{"formula": "C8H7NO4S", "sg": "P-1", "xc": "r²SCAN+rVV10", "elastic tensor component C45 [GPa]": -3.4, "elastic tensor component C46 [GPa]": 4.2, "elastic tensor component C56 [GPa]": 0.1}
{"formula": "La2GeAs", "sg": "Cmcm", "xc": "r²SCAN+rVV10", "bulk modulus [GPa]": 68}
{"formula": "Sr2MgP2", "sg": "Ibam", "xc": "r²SCAN+rVV10", "average Bader charge of Sr [e]": 1.42, "average Bader charge of Mg [e]": 1.58, "average Bader charge of P [e]": -2.21}
{"formula": "ZrTe2", "sg": "C2/m", "xc": "r²SCAN+rVV10", "unscreened intraband plasma energy [eV]": 2.67, "smallest principal value of unscreened ħω_p [eV]": 1.44, "lowest bulk plasmon energy [eV]": 17.66, "solar absorptivity of the opaque material [%]": 58, "luminous transmittance of a 10 nm thick film [%]": 28, "spectral width of the hyperbolic regime [eV]": 0.13}
{"formula": "Sc2MnNi9", "sg": "P4/mmm", "xc": "DFT-r2SCAN", "saturation magnetic polarisation Js [T]": 0.54, "spin polarisation at the Fermi level [%]": -54}
{"formula": "ZrIrSn", "sg": "P-62c", "xc": "DFT-r2SCAN", "reflectance at a wavelength of 450 nm [%]": 47, "reflectance at a wavelength of 550 nm [%]": 53, "reflectance at a wavelength of 633 nm [%]": 53, "reflectance at a wavelength of 650 nm [%]": 52}
{"formula": "Te3Se", "sg": "P4/mmm", "xc": "r²SCAN+rVV10", "L*": 99, "a*": 0.00, "colour coordinate b*": 0.00, "CIE 1976 a,b chroma": 0.00}
{"formula": "CaGa4S7", "sg": "Pmn21", "xc": "DFT-r2SCAN", "average Bader charge of Ca [e]": 1.59, "average Bader charge of Ga [e]": 1.31, "average Bader charge of S [e]": -0.98}
{"formula": "ZrPt2Au", "sg": "I4/mmm", "xc": "DFT-r2SCAN", "cell volume per atom [Å³/atom]": 16.9}
{"formula": "Zr4IrZn3", "sg": "Pmmm", "xc": "DFT-r2SCAN", "occupation n_4d per Zr atom": 3.4, "barycentre of the filled part of the Zr 4d band referenced to the Fermi energy [eV]": -2.32, "occupation n_5d per Ir atom": 7.9, "barycentre of the filled part of the Ir 5d band referenced to the Fermi energy [eV]": -3.53, "occupation n_3d per Zn atom": 9.9, "barycentre of the filled part of the Zn 3d band referenced to the Fermi energy [eV]": -7.59}
{"formula": "Lu2Ru3Si5", "sg": "P4/mnc", "xc": "DFT-r2SCAN", "L*": 74, "a*": 1, "colour coordinate b*": 0.00, "CIE 1976 a,b chroma": 1}
{"formula": "Ca3TeSe2", "sg": "P-3m1", "xc": "r²SCAN+rVV10", "ΔE_hull [meV atom⁻¹]": 18, "cohesive energy Ec [eV/atom]": 4.61, "theoretical density [g/cm^3]": 4.05, "E_form (SOC) [eV/atom]": -2.178}
{"formula": "LiBr·2H2O", "sg": "P21/c", "xc": "r²SCAN+rVV10 shifted to the HSE06 gap", "static index of refraction (electronic only)": 1.63, "high-frequency dielectric constant": 2.66, "optical constant n at 589 nm": 1.65, "long-wavelength birefringence": 0.008, "birefringence Δn at 589 nm": 0.010, "V-number": 44}
{"formula": "B2 NaCl", "sg": "Pm-3m", "xc": "DFT-r2SCAN", "energy separation between the two highest valence bands [eV]": 1.69}
{"formula": "TaRuPt2", "sg": "P4/mmm", "xc": "DFT-r2SCAN", "reflectance at a wavelength of 450 nm [%]": 60, "reflectance at a wavelength of 550 nm [%]": 61, "reflectance at a wavelength of 633 nm [%]": 62, "reflectance at a wavelength of 650 nm [%]": 61}
{"formula": "Nb5Ru6Au", "sg": "Immm", "xc": "DFT-r2SCAN", "occupation n_4d per Nb atom": 4.0, "barycentre of the filled part of the Nb 4d band referenced to the Fermi energy [eV]": -3.39, "occupation n_4d per Ru atom": 7.3, "barycentre of the filled part of the Ru 4d band referenced to the Fermi energy [eV]": -3.10, "occupation n_5d per Au atom": 9.5, "barycentre of the filled part of the Au 5d band referenced to the Fermi energy [eV]": -5.40}